DFT results

- C4H8Cl2N8Zn (P2_1/c), at a pressure of 3 GPa: DFT-LDA effective mass of electrons 2.26 m_e
- AgLi3Sr4Te4F4 (I-42m): TASK effective mass of electrons 0.42 m_e
- PbGe4O9 (C2), +2.4% uniaxial strain along [100]: DFT (PBEsol) effective mass of electrons 1.41 m_e
- AgCNS (C2/c), +3% uniaxial strain along [100], other dimensions held: DFT (r2SCAN) effective mass of electrons 0.95 m_e
- SnSi4O9 (C2), at a pressure of 4.5 GPa: DFT (r2SCAN) (remark: doubtful) effective mass of electrons 1.40 m_e
- Ti2ZrPb3O9 (P4/mmm), at a pressure of 3 GPa: DFT (r2SCAN) effective mass of electrons 0.77 m_e
- Ga3InP4 (P-4m2): DFT (PBEsol) (remark: doubtful) effective mass of electrons 0.10 m_e
- BeSnPAs (I212121): DFT (PBEsol) effective mass of electrons 0.30 m_e
- Ga2In3P2As3 (Cm): DFT (PBEsol) (remark: doubtful: the gap is so narrow that the bands may be inverted) effective mass of electrons 0.02 m_e
- Sc4Ba3O9 (R-3): DFT (PBEsol) effective mass of electrons 0.84 m_e
- TiBaO3 (P2_1/m): DFT (PBEsol) (remark: doubtful) effective mass of electrons 2.42 m_e; vs experiment: TiBaO3 (P4mm): electron mass 6.5 m_e
- Sr3In3Ge2NbO14 (P321): DFT (PBEsol) effective mass of electrons 0.45 m_e
- alpha-TeO2 (P4_12_12), +2% (001) biaxial strain: SCAN+rVV10 effective mass of electrons 0.90 m_e
- AuLi3S2 (R32): DFT (PBEsol) effective mass of electrons 0.62 m_e
- Mo2W2S5Te3 (P3m1): HSE06+D3(BJ) (remark: doubtful) effective mass of electrons 0.64 m_e
- CdBi2S4 (R-3m), +0.75% uniaxial strain along [1-100]: HSE06+D3 effective mass of electrons 0.24 m_e